Formula & Space group & System & Functional & Remark & Substitution energy [eV] \\
\hline
Cs2PbZn2S4 & C2/m & Cl substituting for S (3-fold site), 1 in 12 & DFT-r2SCAN & - & 0.7 \\
Rh2PtNi & P4/mmm & Cu substituting for Ni, 1 in 8 & DFT-r2SCAN & - & 0.2 \\
C$_{5}$Hf$_{2}$Nb$_{3}$ & C2/m & Ta atom occupying a Nb lattice site (site 1 of 2), 1/9 substitution & DFT-PBEsol & - & -0.2 \\
Mg3HfAu4 & P4/mmm & Cd substituting for Mg (site 1 of 2), 1 in 12 & DFT-r2SCAN & - & 0.8 \\
Cd$_{6}$S$_{5}$Se & P2/m & Br atom occupying a Se lattice site, 1/4 substitution & r2SCAN+D4 & - & -0.5 \\
ringwoodite (Mg$_{2}$O$_{4}$Si) & - & Cd atom occupying a Mg lattice site, 1/16 substitution & DFT-r2SCAN & doubtful: two programs disagree under PBEsol & 4.4 \\
ZrPd7As2 & I4/mmm & Ta substituting for Zr, 1 in 5 & DFT-r2SCAN & - & 1.8 \\
Ag$_{2}$Au$_{7}$ & P$\bar{3}$1m & Zn atom occupying an Au lattice site (next to 6 Ag and 6 Au), 1/21 substitution & DFT-PBEsol & doubtful & -0.2 \\